DFT results

1. dissociation of adsorbed HCOOH to adsorbed COOH and H on Ru(0001) with 2.5 preadsorbed acetylacetonate ligands per nm², 1.59 nm² cell, acac: acetylacetonate: rev-vdW-DF2 (remark: not checked against measurements) reaction energy at infinite separation of the adsorbed species -0.77 eV
2. dissociation of adsorbed Cu(CH3N(CH3)CH2C(CH3)O) into adsorbed Cu and adsorbed CH3N(CH3)CH2C(CH3)O on the Al/Cu-terminated (001) surface of η2-CuAl, indexed with b < c < a: RPBE//rev-vdW-DF2 (remark: this method puts whole depositions too far uphill) reaction energy at infinite separation of the adsorbed species -0.02 eV
3. amidine formation on Co(0001) via Me-amd(ad) + HCOOH(ad) → HMe-amd(ad) + HCOO(ad), HMe-amd: N,N'-dimethylacetamidine, Me-amd: N,N'-dimethylacetamidinate: RPBE//rev-vdW-DF2 (remark: not checked against measurements) reaction energy at infinite separation of the adsorbed species -0.06 eV
4. splitting of surface-bound SiBrI3 into surface-bound SiBrI2 and one iodine adatom on the molybdenum/silicon-terminated (110) face of tetragonal MoSi2: optB88-vdW//rev-vdW-DF2 (remark: not checked against measurements) reaction energy at infinite separation of the adsorbed species -0.78 eV
5. Mo(NH3)(PF3)4* dissociation to Mo(NH3)(PF3)3* + PF3* on β-Mo2N(001) (Mo/N termination): optB88-vdW//rev-vdW-DF2 (remark: this method puts whole depositions too far uphill) reaction energy at infinite separation of the adsorbed species -1.11 eV
6. reaction Ni(tmeda)* → Ni* + tmeda* on Al-terminated NiAl(100), tmeda: tetramethylethylenediamine: rev-vdW-DF2 (remark: this method puts whole depositions too far uphill) reaction energy at infinite separation of the adsorbed species 0.25 eV
7. reaction TiCp2* + H* → Ti(Cp)* + CpH* on Si-terminated C49-TiSi2(021) (axes a < c < b): r2SCAN+rVV10//rev-vdW-DF2 (remark: this method puts whole depositions too far uphill; the surface itself rearranges) reaction energy at infinite separation of the adsorbed species -0.68 eV
8. SiH2I2(a) → SiH2I(a) + I(a) on Si-terminated NiSi2(111) predosed to a coverage of 8.7 Cl atoms/nm², cell cross-section 1.15 nm^2: rev-vdW-DF2 (remark: not checked against measurements; the surface itself rearranges; the layer rearranges into a higher form than its reference, and a lower one may exist; an adsorbed state may be short-lived) reaction energy at infinite separation of the adsorbed species 1.44 eV
9. F-terminated m-HfO2(-111) (18.3 F nm⁻²), ligand transfer F* + SiF2Cl2 → Cl* + SiF3Cl, which hands Cl to a top Hf atom (originally bonded to 5 F and 3 O), 1.31 nm^2 surface supercell: r2SCAN+rVV10 (remark: not checked against measurements; other bonds change too; the product has a lower form; the starting site has a lower form; the surface is metastable, as it has a lower form) reaction energy at infinite separation of both reactants and products 0.73 eV, energy of the desorbed gaseous product relative to its adsorbed state 0.85 eV
10. OH-terminated amorphous SiO2 (4.1 OH/nm²), reaction O-H* + O-Fe(C5H5)* → (O)2Fe* + CpH (later ligand exchange; following O-H* + FeCp2 → O-Fe(C5H5)* + CpH; the grafted Fe is bonded to one O and one OH of the surface), periodic surface cell, 1.45 nm²: rev-vdW-DF2//r2SCAN+rVV10 (remark: not checked against measurements; may be largely strain; one patch of a glass that a learned potential made; the path was followed in a higher electronic state) ΔE_rxn (adsorbed products, before desorption) 0.20 eV, energy needed to release the adsorbed product into the gas phase 1.43 eV
11. CH3CH(CH3)NH2* → CH3CH(CH3)NH* + H* on Co/Si-terminated CoSi2(110): r2SCAN+rVV10//rev-vdW-DF2 (remark: not checked against measurements) reaction energy at infinite separation of the adsorbed species -0.56 eV
12. clean GaP(110), etch step (*Cl)(*PCl)GaCl2 → the surface without it + GaCl3(g) (GaCl3 leaving; once the site has reacted with 3 Cl2), 1.25 nm^2 surface supercell: r2SCAN+rVV10 (remark: not checked against measurements) ΔE to the separated products 1.26 eV
13. Si27C18O45H54 model of porous organosilicate glass (SiCOH) with two methyls for every three silicon atoms, reaction Si-O + CH3OH → Si-OCH3 + H-O of one molecule with one Si-O bond, site-averaged over 3 representative bonds: r2SCAN+rVV10 (remark: this method missed its lab check on reaction energies; the glass is a bond-switching model) energy change on reaction, starting from the free gas and the gas-free glass (negative when favoured) 0.08 eV
14. the reaction Rh(CH2CHCHCH2)* → Rh(CH2CHCHCH)* + H* on Rh(100): rev-vdW-DF2 (remark: this method puts whole depositions too far uphill) reaction energy at infinite separation of the adsorbed species -0.05 eV
15. the reaction SiF2I* → SiFI* + F* on Si-terminated HfSi(210) (axes b < c < a): RPBE//rev-vdW-DF2 (remark: not checked against measurements) reaction energy at infinite separation of the adsorbed species -0.12 eV
16. vitreous Zn2SiO4, reaction Si-O + H2 → Si-H + H-O of one molecule with one Si-O bond, one typical site, d(Si–O) = 1.68 Å, ∠Si–O–X = 87°, 108° and 108° to this bond, attacked Si coordination 4 O, leaving O coordination 1 Si + 3 Zn: rev-vdW-DF2 on r2SCAN+rVV10 geometries (remark: the same calculation in r2SCAN+rVV10 missed its lab check on reaction energies; a learned potential made the glass; other bonds change too; the search is unsure in glasses with a metal; reducing the cations instead may be far more favourable) energy change on reaction, starting from the free gas and the gas-free glass (negative when favoured) 1.23 eV
17. Langmuir–Hinshelwood reaction of Pt(acac)2 with atomic oxygen to give Pt(CH3C(O)CHC(CH2)O)(acac)* and OH* on the Pt(111) facet, acac: acetylacetonate: r2SCAN+rVV10//rev-vdW-DF2 (remark: this method puts whole depositions too far uphill) reaction energy at infinite separation of the adsorbed species -0.42 eV
18. vitreous InGaZnO4, reaction Zn-O + H2S → Zn-SH + H-O of one molecule with one Zn-O bond, one typical site, d(Zn–O) = 2.01 Å, ∠Zn–O–X = 107°, 118° and 127° to this bond, attacked Zn coordination 4 O, leaving O coordination 2 Zn + 2 In: r2SCAN on r2SCAN+rVV10 geometries (remark: the same calculation in r2SCAN+rVV10 missed its lab check on reaction energies; a learned potential made the glass; other bonds change too; the search is unsure in glasses with a metal; the molecule falls apart with no barrier) energy change on reaction, starting from the free gas and the gas-free glass (negative when favoured) 2.34 eV
19. CH2CH* → C2H2* + H* step on Al-terminated D0₂₃-ZrAl3(110): optB88-vdW//rev-vdW-DF2 (remark: not checked against measurements) reaction energy at infinite separation of the adsorbed species -0.15 eV
20. the reaction SiI3OCH3* → CH3O* + SiI3* on Si-terminated ZrSi2(021) (axes c < a < b): RPBE//rev-vdW-DF2 (remark: not checked against measurements) reaction energy at infinite separation of the adsorbed species -0.86 eV
21. CH3NC(ads) → CH2NC(ads) + H(ads) on Ni-terminated δ-Ni2Si(100) (axes b < a < c), Si-precovered at 15.3 nm⁻², cell cross-section 1.05 nm^2: rev-vdW-DF2 (remark: not checked against measurements) reaction energy at infinite separation of the adsorbed species 0.08 eV
22. BPSG (Si28B6P4O75 model, Si:B:P = 14:3:2), reaction Si-O + CH3OH → Si-OCH3 + H-O of one molecule with one Si-O bond, attack at Si in 4-fold O coordination, leaving O attached to 1 P and 1 Si with a bond angle of 123°, at one 1.66 Å bond selected for a low-energy TS: rev-vdW-DF2 on r2SCAN+rVV10 geometries (remark: the same calculation in r2SCAN+rVV10 missed its lab check on reaction energies; the glass is a bond-switching model; other bonds change too; includes a lasting rearrangement of the glass) energy change on reaction, starting from the free gas and the gas-free glass (negative when favoured) -0.51 eV
23. SiH3CH3(a) → SiH2CH3(a) + H(a) on Si-terminated NbSi2(10-12) predosed to a coverage of 5.2 I atoms/nm², cell cross-section 1.53 nm^2: r2SCAN+rVV10//rev-vdW-DF2 (remark: not checked against measurements; the surface itself rearranges; an adsorbed state may be short-lived; the layer rearranges into a higher form than its reference, and a lower one may exist) reaction energy at infinite separation of the adsorbed species -0.56 eV
24. CH2NH2* dissociation to CH2* + NH2* on Mo5Si3(110)-Si: rev-vdW-DF2 (remark: not checked against measurements) reaction energy at infinite separation of the adsorbed species -0.92 eV